BiMn₂SbO₆ in R3 (+2.25% (0001) biaxial strain, out-of-plane dimension fixed) was studied in PBEsol (remark: doubtful), where its energy relative to the unstrained cell equals 10.88 meV/atom.